| Compound | Symmetry | Case | Functional | Result |
|---|---|---|---|---|
| Fe3GeTe2 | P63/mmc | sheet, 1 layer | HSE06+D3(BJ) | work function 4.7 eV |
| Pd$_2$K$_4$H$_6$BrCl | Imm2 | - | PBEsol | mixing enthalpy with respect to Amm2 K$_2$PdH$_3$Cl and Amm2 K$_2$PdH$_3$Br 0.883 meV atom⁻¹ |
| Ni$_4$Ti$_7$Sc | Cm | widely separated impurity pair | HSE06 | DOS within ~0.4 eV of E$_F$ 0.569 states/eV per atom |
| TiSiO4 | F-43m | V substituting for Si, 1 in 4 | HSE06 | calculated largest spacing between adjacent energy levels near the Fermi level 2.464 eV; calculated energy of the lowest unoccupied state relative to the highest occupied state 1.964 eV; total spin magnetic moment of the cell 1 Bohr magnetons; largest local spin magnetic moment μ$_{spin}$ 0.690 Bohr magnetons |